DFT results

Within r2SCAN, AgBi<sub>2</sub>CuO<sub>2</sub>S<sub>2</sub> (P-4m2) is found to have an electron effective mass m<sub>n</sub>* (density of states) of 0.31 m₀, a N<sub>C</sub> (300 K) of 4.4e+18 per cm³, an energy separation to the next conduction band of 0.33 eV, a m<sub>h</sub> of 0.83 m₀, a m*<sub>DOS</sub>,h of 2.7 m₀ and a N<sub>v</sub> at room temperature of 1.1e+20 per cm³.
Bi24V2O41 (P222) was studied in r2SCAN, where its electron effective mass m<sub>n</sub>* (density of states) equals 1.1 m₀, its N<sub>C</sub> (300 K) equals 2.8e+19 per cm³, its energy separation to the next conduction band equals 0.09 eV, its m<sub>h</sub> equals 1.6 m₀, its m*<sub>DOS</sub>,h equals 2.7 m₀ and its N<sub>v</sub> at room temperature equals 1.1e+20 per cm³.
Within r2SCAN, Ba<sub>2</sub>(HF<sub>2</sub>)(PF<sub>6</sub>)F<sub>2</sub> (P-1) is found to have an electron effective mass m<sub>n</sub>* (density of states) of 0.64 m₀, a N<sub>C</sub> (300 K) of 1.3e+19 per cm³, an energy separation to the next conduction band of 1.49 eV, a m<sub>h</sub> of 4.5 m₀, a m*<sub>DOS</sub>,h of 12 m₀ and a N<sub>v</sub> at room temperature of 1e+21 per cm³.
Within r2SCAN, RaTeO<sub>3</sub> (P2<sub>1</sub>/m) is found to have an electron effective mass m<sub>n</sub>* (density of states) of 3.9 m₀, a N<sub>C</sub> (300 K) of 1.9e+20 per cm³, an energy separation to the next conduction band of 0.91 eV, a m<sub>h</sub> of 1.8 m₀, a m*<sub>DOS</sub>,h of 4.0 m₀ and a N<sub>v</sub> at room temperature of 2e+20 per cm³.
TcBr<sub>3</sub> (Pmmn) was studied in r2SCAN+rVV10, where its electron effective mass m<sub>n</sub>* (density of states) equals 4.4 m₀, its N<sub>C</sub> (300 K) equals 2.3e+20 per cm³, its energy separation to the next conduction band of the same spin equals 0.00 eV, its m<sub>h</sub> equals 22 m₀, its m*<sub>DOS</sub>,h equals 14 m₀ and its N<sub>v</sub> at room temperature equals 1.4e+21 per cm³.
Within r2SCAN+rVV10, BaIBr (Pnma) is found to have an electron effective mass m<sub>n</sub>* (density of states) of 0.53 m₀, a N<sub>C</sub> (300 K) of 9.8e+18 per cm³, an energy separation to the next conduction band of 0.64 eV, a m<sub>h</sub> of 1.4 m₀, a m*<sub>DOS</sub>,h of 1.5 m₀ and a N<sub>v</sub> at room temperature of 4.5e+19 per cm³.
Within r2SCAN, Ba<sub>5</sub>Ga<sub>6</sub>H<sub>2</sub> (P-3c1) is found to have an electron effective mass m<sub>n</sub>* (density of states) of 3.1 m₀, a N<sub>C</sub> (300 K) of 1.4e+20 per cm³, an energy separation to the next conduction band of 0.16 eV, a m<sub>h</sub> of 0.71 m₀, a m*<sub>DOS</sub>,h of 0.69 m₀ and a N<sub>v</sub> at room temperature of 1.4e+19 per cm³.
Within r2SCAN+U, TlInUCl<sub>6</sub> (P-31c) is found to have an electron effective mass m<sub>n</sub>* (density of states) of 13 m₀, a N<sub>C</sub> (300 K) of 1.1e+21 per cm³, an energy separation to the next conduction band of the same spin of 0.00 eV, an energy separation to the opposite-spin conduction band minimum of 0.92 eV, a m<sub>h</sub> of 1.5 m₀ and a m*<sub>DOS</sub>,h of 0.95 m₀.